{"compound": "GaB4P5", "space_group": "Imm2", "method": "r2SCAN", "calculated largest energy gap near the Fermi level [eV]": 0.544, "calculated energy separation between the highest filled and lowest empty states [eV]": 0.544}
{"compound": "hexagonal InGaO₃", "space_group": "P6₃/mmc, hexagonal", "system": "arsenic substitutional on oxygen (AsO) (4-fold site), 1 in 18", "method": "HSE06", "calculated largest energy gap near the Fermi level [eV]": 0.758, "calculated energy separation between the highest filled and lowest empty states [eV]": 0.000, "total magnetization of the cell [μB]": 1, "maximum spin magnetic moment on a single atom [μB]": 0.346, "experiment": "undoped InGaO3 (β-Ga2O3 type, C2/m): band gap = 3.3 eV (approximate)"}